Calculated properties

Ga2PAs (space group P4/mmm), on the lattice of In2PAs / GGA-PBEsol (remark: doubtful) / density of states within about 0.2 eV of the Fermi level: 0.611 states/eV per atom